Calculated properties

r2SCAN+rVV10 predicts that Sn(SeO3)2 (R3, rhombohedral) has an energy separation between the two highest valence bands of 0.56 eV.
r²SCAN gives ZnGeTeO6 (P-31c, trigonal) an energy separation between the two highest valence bands of 0.00 eV.
r2SCAN+rVV10 gives RbPmTe2 (R-3m, rhombohedral) an energy separation between the two highest valence bands of 0.00 eV.
r²SCAN gives PbCdOCl2 (P21/c) an energy separation between the two highest valence bands of 0.01 eV.